Within HSE, double perovskite Ba2YBiO6 is found to have a computed bandgap of 3.9 eV. Within HSE, K4ZrSe4 in #215 is found to have a computed bandgap of 3.6 eV. Within r²SCAN, Rb3F5 in #123 is found to have a computed bandgap of 1.2 eV. MnBr3 in #144 was studied in r²SCAN+rVV10, where its computed bandgap equals 0.3 eV. Within HSE, BaTiWO6 in #149 is found to have a computed bandgap of 4.6 eV. CsIBr2 in #62 was studied in DD-r²SCANH with spin-orbit coupling, where its computed bandgap equals 4.0 eV. Within r²SCAN, BaHfSeS2 in #62 is found to have a computed bandgap of 1.4 eV. Within HSE, RbKTe2 in Pmc21 is found to have a computed bandgap of 1.6 eV. Within HSE, KBePO4 in #33 is found to have a computed bandgap of 7.3 eV. Ca2TiSiO6 in #225 was studied in HSE, where its computed bandgap equals 4.1 eV. Within HSE, NaAcS2 in #166 is found to have a computed bandgap of 3.7 eV. poyarkovite (Hg3OCl) was studied in HSE, where its computed bandgap equals 2.0 eV. Within HSE, WMoTe4 in P-6m2 is found to have a computed bandgap of 1.1 eV. Li2PdF6 in #162 was studied in r²SCAN+rVV10, where its computed bandgap equals 2.3 eV. Within r²SCAN, NbCoP2 in #62 is found to have a computed bandgap of 0.0 eV. KLaTe2 in #166 was studied in G0W0 with spin-orbit coupling, where its computed bandgap equals 2.5 eV. PdPtP4 in #14 was studied in r²SCAN+rVV10, where its computed bandgap equals 0.5 eV. Within HSE, Hg2WTe2O8 in #2 is found to have a computed bandgap of 4.0 eV. Within HSE, Cu4ZrTe4 in #215 is found to have a computed bandgap of 2.0 eV. CsRb2OBr in P4/mmm was studied in HSE, where its computed bandgap equals 1.4 eV. Na4BaAs2 in #166 (start: r²SCAN) was studied in GW (G₀W₀@r²SCAN), where its computed bandgap equals 1.6 eV. LiZnI6Br in #1 was studied in HSE, where its computed bandgap equals 1.9 eV. Within r²SCAN, Cs2Mo3O9(SeO3) in #173 is found to have a computed bandgap of 2.9 eV. AgGeI3 in #182 was studied in HSE, where its computed bandgap equals 2.0 eV. AgPbBiF8 in #82 was studied in G0W0 with spin-orbit coupling, where its computed bandgap equals 2.2 eV. Within r²SCAN+rVV10, La2Os2I in #194 is found to have a computed bandgap of 0.0 eV. Measurements on it find a band gap of 0 eV (a metal, no gap). La3Te2S2 in #199 was studied in r²SCAN+rVV10, where its computed bandgap equals 0.0 eV. Within r²SCAN, CuTlGa3 in #129 is found to have a computed bandgap of 0.0 eV. Within HSE, Rb2TiO3 in #107 is found to have a computed bandgap of 2.9 eV. ZnCl2 in #122 was studied in HSE, where its computed bandgap equals 5.5 eV. Within r²SCAN+rVV10, PbS3 in #113 is found to have a computed bandgap of 0.8 eV. Within r²SCAN, LiCuAl2Si in #160 (no spin) is found to have a computed bandgap of 0.0 eV.